Q: What does EAM (force field) give for Ni7Cu2 (C2/m, No. 12)?
A: The volume per atom is 11 Å3/atom.

Task: estimate the PET-MAD-S 1.6 (machine-learned potential) result for ZrTiGeSi3 (C2, No. 5) (+2.4% uniaxial strain parallel to [001]).
Answer: volume per atom 16 Å3/atom

Task: estimate the r2SCAN result for LiZn2AlSe4 (I-4, No. 82).
Answer: volume per atom 23 Å3/atom

Q: What does HSEsol give for CdMnSn (P4/nmm, No. 129) (remark: not the ground state)?
A: The volume per atom is 21 Å3/atom.

Task: estimate the r2SCAN result for TiMo3N4 (P2/m, No. 10) (biaxial ε_∥ = +1.5%, (001) plane).
Answer: volume per atom 10 Å3/atom

Q: What does vdW-DF give for HfCdMg2 (P4/mmm, No. 123)?
A: The volume per atom is 22 Å3/atom.

Q: What does r2SCAN give for SnSi7C2Ge6 (R3m, No. 160) (biaxial ε_∥ = +1.6%, (0001) plane)?
A: The volume per atom is 20 Å3/atom.

Task: estimate the HSE06 result for MgBe3Se4 (P-43m, No. 215).
Answer: volume per atom 19 Å3/atom

Q: What does vdW-DF2 give for Pt2Co3Ni2Al7 (P2/m, No. 10) (remark: doubtful)?
A: The volume per atom is 13 Å3/atom.

Task: estimate the PBEsol result for Cu5O8 (F-43m, No. 216).
Answer: volume per atom 10 Å3/atom

Task: estimate the r2SCAN result for Ba2Zn2PAsO (Cm, No. 8).
Answer: volume per atom 22 Å3/atom

Task: estimate the r2SCAN+rVV10 result for AuSnBi (F-43m, No. 216).
Answer: volume per atom 27 Å3/atom